{"compound": "Si(100)-(2×1), with one Cl on each dimer atom", "system": "etch step (*Si)2(*SiCl)SiCl + Cl2(g) → (*Si)(*SiCl)SiCl2 + *SiCl (Cl2 breaking the Si-Si back bond), 1.18 nm² cell", "method": "r²SCAN+rVV10", "length of the new Si-Cl bond in the product (shorter of two) [Å]": 2.08, "length of the new Si-Cl bond in the product (longer of two) [Å]": 2.12}
{"compound": "a-SiO2 surface, OH coverage 4.1 nm⁻²", "system": "etch step (*O)3SiF + HCl(g) → (*O)2SiClF + *OH (HCl breaking the Si-O back bond), initial first coordination shell of one Si: F at 1.58 Å and O at 1.60, 1.61, 1.63 Å, in-plane cell area 1.45 nm²", "method": "r²SCAN+rVV10", "remark": "one patch of a glass that a learned potential made; one site of one small amorphous model; the reference surface relaxed to a lower form; the surface is metastable, as it has a lower form", "length of the new Si-Cl bond in the product [Å]": 2.02, "length of the new O-H bond in the product [Å]": 0.97}